Simulation summary

- a-HfO2 with 6.7 F/nm², tetrakis(dimethylamido)hafnium adsorbed, simulation cell cross-section 1.19 nm²: rev-vdW-DF2//r²SCAN+rVV10 (remark: not checked against measurements; one patch of a glass that a learned potential made; the slab has a lower form) ΔE_ads for the molecularly adsorbed state (negative = stable) -2.30 eV
- clean Cu(111) surface, reaction C8H20NSi* + H2O → SiMe2(nBu)(NMe2) + OH* at a full inhibitor layer of butyl(dimethylamino)dimethylsilane (bound by SiMe2(nBu)(NMe2) → SiC8H20N* + ½ H2; 1.3 per nm²), 10 Pa gas pressure, 1.48 nm² cell: transition-state theory on optB88-vdW//r²SCAN+rVV10 (remark: r2SCAN+rVV10 missed its lab check on layers' densities and losses) Arrhenius parameter Ea for the rate constant from the adsorbed state at 250 °C 1.10 eV, log10(k/s⁻¹) from the adsorbed state at 250 °C -0.2, log10 of the reverse rate constant in s⁻¹ at 250 °C -3.0, Arrhenius-form activation energy for release of the gaseous product from the surface at 250 °C 1.27 eV, lg(k_des/s⁻¹) for gaseous product desorption, T = 250 °C 6.2, log10 of the reactive sticking probability at 250 °C -10.8
- Si(110) covered by a monolayer of hydrogen (one atom bound to each uppermost Si), reaction Ge2H6 → GeH2(GeH3)* + H* (opening one of the surface's Si-Si bonds), simulation cell cross-section 1.25 nm²: rev-vdW-DF2//r²SCAN+rVV10 (remark: r2SCAN+rVV10 missed its lab check on barriers; a higher saddle may lie on the way; other bonds change too) transition-state energy relative to the adsorbed state 2.24 eV, energy of the transition state with respect to the separated reactants 1.99 eV
- clean W(110) surface, tetrakis(dimethylamido)hafnium adsorbed on a full inhibitor layer of dichlorodimethylsilane (bound by SiMe2Cl2 → SiC2H6* + 2 Cl*; 2.0 per nm²), less one molecule per cell,, 10 Pa gas pressure, 1.48 nm² cell: transition-state theory on r²SCAN+rVV10 (remark: not checked against measurements; with estimated vibrations) log₁₀ of the equilibrium fractional surface coverage of the undissociated molecule at 250 °C, reactions excluded -5.5
- amorphous SiO2 with 4.1 OH per nm², Co(CO)3(NO) adsorbed, 1.45 nm² cell, gas at 10 Pa: transition-state theory on ωB97M-V//r²SCAN+rVV10 (remark: not checked against measurements; its electronic state is in doubt; one patch of a glass that a learned potential made; the slab has a lower form) log₁₀ of the equilibrium fractional surface coverage of the undissociated molecule at 250 °C, reactions excluded -7.8
- clean Ru(0001) surface, bis(ethylcyclopentadienyl)ruthenium adsorbed on a full inhibitor layer of 1-octanethiol (bound by OctSH → C8H17S* + ½ H2; 5.7 per nm²), less one molecule per cell,, simulation cell cross-section 1.57 nm²: r²SCAN+rVV10 (remark: not checked against measurements; the reference layer relaxed to a lower form) ΔE_ads for the molecularly adsorbed state (negative = stable) -0.54 eV
- H/O/TiN(111) with a full O layer on the next-layer N sites and an H:O ratio of 1:3, H sitting on O, reaction O-H* + Hf(OiPr)4 → O-Hf(OiPr)3* + iPrOH (Hf(OiPr)4 = tetraisopropoxohafnium), simulation cell cross-section 1.62 nm²: RPBE//r²SCAN+rVV10 (remark: not checked against measurements) E(adsorbed products) − E(separated reactants) 0.10 eV, reaction energy including product desorption, relative to the separated reactants 0.17 eV, reaction energy for desorption of the gaseous product 0.07 eV
- bare Co(0001), reaction CCTBA → C12H9Co2O6* + H* (by C-H scission; CCTBA = dicobalt hexacarbonyl tert-butylacetylene), 1.47 nm² cell: r²SCAN+rVV10 dTS(C–H) of the bond cleaved in the reaction 1.48 Å, lower bound on the imaginary frequency of the transition state 866 cm^-1, ΔZPE‡ relative to the separated reactants -0.29 eV